formula; symmetry; functional; elastic constant (C44) [GPa]; elastic constant (C55) [GPa]; elastic constant (C66) [GPa]; elastic constant (C15) [GPa]; elastic constant (C25) [GPa]; elastic constant (C35) [GPa]
monoclinic CuSbF5; C2/c; r²SCAN+rVV10; 8.9; 45.9; 0.6; 28.1; -6.0; -3.8